Calculations on interstitial H in amorphous InGaZnO4 (cooling rate of 3 × 10¹² K/s) (q = +1, hydroxyl with O–Ga = 1.87 Å and O–Zn = 2.00 Å, next O at 1.73 Å from H) with r²SCAN (remark: a learned potential made the glass; this method's wavenumbers just missed their lab check) yield an O-H stretching vibration wavenumber without anharmonic correction of 3235 1/cm, a d(O–H) of 0.989 Å and a QB(H) of 0.61 e.